DFT results

PBEsol predicts that the band of the O-H stretch of weakly hydrogen-bonded OH bonded to Si (the higher in wavenumber of 2 such; one mode per cell) at the reacting site after the step O-H* + MoCl5 → O-MoCl4* + HCl on hydroxylated α-cristobalite SiO2(101) (single silanols, 4.9 OH/nm²) (simulation cell of 1.6 nm²) (remark: not checked against measurements; the product may have lower forms) has an infrared intensity per cell for polarization perpendicular to the surface of 6.3 km/mol.
PBEsol gives the band of the O-H stretch of OH bonded to Si (one mode per cell) at the reacting site before the step O-H* + O-MoO2Cl* → (O)2MoO2* + HCl (earlier: MoO2Cl2 binds at O-H and loses Cl as HCl) on (2×1)-reconstructed Si(100) surface with each dimer capped by one OH and one H and all OH on the same side of the row (simulation cell of 1.2 nm²) (remark: not checked against measurements; another conformer than in r2SCAN+rVV10; rough, from few k-points) a total in-plane IR intensity per cell (both components added) of 54 km/mol.
PBEsol predicts that the band of the symmetric N-H stretch of weakly hydrogen-bonded NH2 bonded to Si (5 modes per cell) at the reacting site after the step N-H* + MoF6 → N-MoF5* + HF on β-Si3N4(0001) with 6.0 NH2 and 6.0 NH per nm² (1.5 nm² cell) (remark: not checked against measurements; other bonds also changed, which the equation doesn't show; the product may have lower forms) has an infrared intensity per cell for polarization perpendicular to the surface of 24 km/mol.
PBEsol gives the band of the Ta-Cl stretch of Cl bonded to Ta (one mode per cell) at the reacting site after the step O-H* + TaCl5 → O-TaCl4* + HCl on hydroxyl-terminated monoclinic HfO2(-111) with 2.3 terminal and 2.3 bridged OH per nm² (simulation cell of 1.3 nm²) (remark: not checked against measurements; the product may have lower forms; rough, from few k-points) a total in-plane IR intensity per cell (both components added) of 76 km/mol.
rev-vdW-DF2 predicts that the band of the symmetric C-H stretch of CH2 bonded to C and S (one mode per cell) at the reacting site after the step EtSH → SEt* + H* (EtSH dissociates at a bond to H) on clean Ru(0001) (simulation cell of 1.0 nm²) (remark: not checked against measurements; the product may have lower forms) has an infrared intensity per cell for polarization perpendicular to the surface of 0.4 km/mol.
PBEsol predicts that the band of the O-H stretch of hydrogen-bonded OH bonded to Si (one mode per cell) at the reacting site after the step O-SiH3* + H2O → O-SiH2(OH)* + H2 (earlier: SiH3(NiPr2) binds at O-H and loses NiPr2 as HNiPr2) on amorphous InGaZnO4 with 6.9 OH/nm² (simulation cell of 1.2 nm²) (remark: not checked against measurements; one small patch, and a learned potential made the glass; the product may have lower forms) has an infrared intensity per cell for polarization perpendicular to the surface of 18 km/mol.